First-principles data

* Ru2ZrIn [Fm-3m, no. 225]: DFT-r2SCAN E_form -0.45 eV per atom
* MnAs2O7 [C2, no. 5]: r²SCAN+U ρ_calc 4.53 g/cm³, signed distance to the hull of all other phases (positive above) 20 meV per atom